compound  symmetry  functional  result
Mg<sub>3</sub>P<sub>2</sub>O<sub>8</sub>(011) (P2<sub>1</sub>/c)/ZrO<sub>2</sub>(210) (Pca2<sub>1</sub>) heterointerface  -  r2SCAN+rVV10 with HSE06 band edges  valence band step from the substrate to the film -1.57 eV; conduction band step from the substrate to the film 0.170 eV
SrCN<sub>2</sub>(01-12) (R-3m)/Sr<sub>2</sub>Sn(100) (Pnma) heterointerface  -  r2SCAN+rVV10 with HSE06 band edges  valence band step from the substrate to the film -3.42 eV; conduction band step from the substrate to the film 0.456 eV
tetragonal SO<sub>2</sub>F<sub>2</sub>  No. 92  r2SCAN+rVV10  crystallographic density D<sub>x</sub> 2.39 g cm⁻³; formation energy ΔE<sub>cp</sub> relative to the most competing phases -78 meV/atom; cohesive energy per atom 3.78 eV atom⁻¹
Cr<sub>2</sub>O<sub>3</sub>(0001) (R-3c)/AlPO<sub>4</sub>(0001) (P3<sub>1</sub>21) heterointerface  -  r2SCAN+rVV10 with HSE06 band edges  valence band step from the substrate to the film 2.13 eV; conduction band step from the substrate to the film -1.17 eV